Calculated properties

We ran r²SCAN+rVV10 on a sheet of CdI2-type GeI2 in P-3m1 (1 layer) and found that its cleavage energy E_cl is 0.2 J/m².

When a nanosheet of TiSSe in P3m1 (1 layer) is calculated with PBE+D3(BJ), the cleavage energy E_cl is 0.5 J/m².

When a nanosheet of AgNO2 in Imm2 (2 layers) is calculated with r²SCAN+D3(BJ), the cleavage energy E_cl is 0.6 J/m².

When a nanosheet of Hf2ZrS6 in R-3 (2 layers) is calculated with PBE+D3(BJ), the cleavage energy E_cl is 0.4 J/m².